DFT results

r2SCAN+rVV10 gives a surface O atom (bonded to Si, and to Hf of the adsorbate; 0.4 Å below the adsorbate-free surface's top heavy atom) beside the adsorbed product of the step O-Hf(C5H5)(NMe2)2* + H2O → O-Hf(C5H5)(NMe2)(OH)* + HNMe2 (earlier: HfCp(NMe2)3 binds at O-H and loses NMe2 as HNMe2) on silanol-terminated SiO<sub>2</sub> (α-cristobalite, (101) face) with 4.9 single ≡Si–OH sites per nm² (0.61 nm⁻² coverage) (remark: the product may have lower forms) a bonded O–Si distance of 1.60 Å and a distance from surface O to the bonded Hf atom of the adsorbate of 1.98 Å.